DFT results

With r²SCAN+U, we obtain for triclinic CoTi(PO4)2 in P-1, no. 2 an a-axis electron effective mass of 8.4 m₀, an effective electron mass in the b direction of 12 m₀ and a me* (⊥ ab) of 34 m₀.

Calculations on monoclinic C11H11N3O2 in Cc, no. 9 with HSE yield a calculated electronic band gap of 3.96 eV.